{"formula": "GaPd6Ba2As", "sg": "R-3m", "xc": "HSE06 hybrid DFT", "lowest optical phonon at the zone centre (negative if imaginary) [cm⁻¹]": 50.21}
{"formula": "Hg2Mg2Sr", "sg": "I4/mmm", "xc": "PET-OMat-S (machine-learned potential)", "lowest optical phonon at the zone centre (negative if imaginary) [cm⁻¹]": 47.90}
{"formula": "Y5P", "sg": "R-3m", "xc": "SevenNet-l3i5 (machine-learned potential)", "lowest optical phonon at the zone centre (negative if imaginary) [cm⁻¹]": 38.93}
{"formula": "CH6BF4N3", "sg": "R3m", "case": "P = 3 GPa", "xc": "PBEsol+D3(BJ)", "lowest optical phonon at the zone centre (negative if imaginary) [cm⁻¹]": 78.56}
{"formula": "C11H6ClO3P", "sg": "P-1", "case": "P = 4.5 GPa", "xc": "r2SCAN+D3(BJ)", "lowest optical phonon at the zone centre (negative if imaginary) [cm⁻¹]": 57.66}
{"formula": "Ti2WVC4", "sg": "R-3m", "xc": "MACE-MPA-0 (machine-learned potential)", "lowest optical phonon at the zone centre (negative if imaginary) [cm⁻¹]": 91.36}
{"formula": "SnMoS2Se2", "sg": "C2/m", "xc": "rVV10", "lowest optical phonon at the zone centre (negative if imaginary) [cm⁻¹]": -86.43}
{"formula": "K4Cd4As2BiSb", "sg": "I4mm", "xc": "PET-MAD-S 1.6 (machine-learned potential)", "lowest optical phonon at the zone centre (negative if imaginary) [cm⁻¹]": 49.57}
{"formula": "ZnCd2O2Cl2", "sg": "C2/m", "xc": "SevenNet-l3i5 (machine-learned potential)", "lowest optical phonon at the zone centre (negative if imaginary) [cm⁻¹]": 29.74}
{"formula": "In4AlPAs4", "sg": "Imm2", "xc": "PET-OMAD-S (machine-learned potential)", "lowest optical phonon at the zone centre (negative if imaginary) [cm⁻¹]": 43.82}
{"formula": "K2CaSe2", "sg": "P-3m1", "xc": "PET-OMAD-S (machine-learned potential)", "lowest optical phonon at the zone centre (negative if imaginary) [cm⁻¹]": 73.24}
{"formula": "Zr3Pt", "sg": "Cmcm", "xc": "DFT (PBEsol)", "lowest optical phonon at the zone centre (negative if imaginary) [cm⁻¹]": 66.76}
{"formula": "NiMo4Ti5", "sg": "P4/mmm", "xc": "DFT (PBEsol)", "lowest optical phonon at the zone centre (negative if imaginary) [cm⁻¹]": 26.80}
{"formula": "NiUSb", "sg": "P63/mmc", "xc": "DFT (PBEsol)", "remark": "doubtful: this method may have relaxed the cell to another structure than the given one", "lowest optical phonon at the zone centre (negative if imaginary) [cm⁻¹]": 63.09}
{"formula": "In2Au2S3Te", "sg": "C2", "xc": "SG4", "lowest optical phonon at the zone centre (negative if imaginary) [cm⁻¹]": 40.38}
{"formula": "HfSrBaS4", "sg": "P21/m", "xc": "PET-MAD-S 1.6 (machine-learned potential)", "lowest optical phonon at the zone centre (negative if imaginary) [cm⁻¹]": -61.35}
{"formula": "AuSbO2", "sg": "R-3m", "xc": "SevenNet-l3i5 (machine-learned potential)", "lowest optical phonon at the zone centre (negative if imaginary) [cm⁻¹]": -205.9}
{"formula": "Ru6TaHf2Sc3", "sg": "Cmmm", "xc": "SevenNet-l3i5 (machine-learned potential)", "lowest optical phonon at the zone centre (negative if imaginary) [cm⁻¹]": 76.11}
{"formula": "ordered MnIn0.5Ga0.5", "sg": "P4/mmm", "xc": "DFT (PBEsol)", "lowest optical phonon at the zone centre (negative if imaginary) [cm⁻¹]": 126.4}
{"formula": "GaHg2LiSe4", "sg": "I-4", "xc": "WC", "lowest optical phonon at the zone centre (negative if imaginary) [cm⁻¹]": 26.32}
{"formula": "Ni7Ta", "sg": "P-6m2", "xc": "MACE-MPA-0 (machine-learned potential)", "lowest optical phonon at the zone centre (negative if imaginary) [cm⁻¹]": 92.89}
{"formula": "CoMoW", "sg": "P3m1", "xc": "MACE-MPA-0 (machine-learned potential)", "lowest optical phonon at the zone centre (negative if imaginary) [cm⁻¹]": 28.82}
{"formula": "NbY3O7", "sg": "Pnma", "xc": "MACE-MPA-0+D3(BJ) (machine-learned potential)", "lowest optical phonon at the zone centre (negative if imaginary) [cm⁻¹]": 31.91}
{"formula": "Zn4SnS5", "sg": "R-3m", "xc": "MACE-MPA-0 (machine-learned potential)", "lowest optical phonon at the zone centre (negative if imaginary) [cm⁻¹]": -60.86}